## GaBP2 (space group P3m1), zinc-for-gallium substitution, 1 of 9 replaced
DFT (PBEsol) results
substitution energy E_sub: 0.17 eV

## Al3PAs2 (space group I-4m2), beryllium-for-aluminum substitution (next to 4 As), 1 of 15 replaced
MACE-MPA-0+D3(BJ) (machine-learned potential) results
substitution energy E_sub: 1.01 eV

## SnGeSiN4 (space group Pm), indium-for-tin substitution (site 1 of 2), 1 of 4 replaced
DFT (PBEsol) results
substitution energy E_sub: 1.51 eV

## TiNbCo4 (space group F-43m), tungsten-for-niobium substitution, 1 of 4 replaced
LAK results
remark: doubtful: it includes the strain energy of another functional's geometry
substitution energy E_sub: 0.36 eV

## ScSnSe2I (space group I-4m2), indium-for-tin substitution, 1 of 5 replaced
DFT (PBEsol) results
remark: doubtful: it includes the strain energy of another functional's geometry
substitution energy E_sub: 0.05 eV

## β-Mg2Si, antimony-for-magnesium substitution, 1 of 32 replaced
PBE+D3(BJ) results
remark: doubtful: it includes the strain energy of another functional's geometry
substitution energy E_sub: 1.55 eV

## HfSSe (space group P2_1/m), tellurium-for-sulfur substitution, 1 of 8 replaced
PBE+D3(BJ) results
substitution energy E_sub: 1.43 eV

## stishovite (SiO2), boron-for-silicon substitution, 1 of 8 replaced
PBEsol+D3 results
remark: doubtful: it includes the strain energy of another functional's geometry
substitution energy E_sub: 4.95 eV

## AlIn2GaO6 (space group P-6m2), tin-for-indium substitution, 1 of 6 replaced
optB88-vdW results
remark: doubtful: it includes the strain energy of another functional's geometry
substitution energy E_sub: 0.89 eV

## InGaN2 (space group R3m), C substituting for N (next to 1 Ga and 3 In), 1 in 14
MACE-MPA-0 (machine-learned potential) results
substitution energy E_sub: 2.13 eV

## InGa2P2As (space group Imm2), Se substituting for As, 1 in 5
DFT (PBEsol) results
substitution energy E_sub: 0.27 eV

## CuCd2GaSe4 (space group I-42m), lead-for-gallium substitution, 1 of 4 replaced
DFT (PBE) results
substitution energy E_sub: 1.11 eV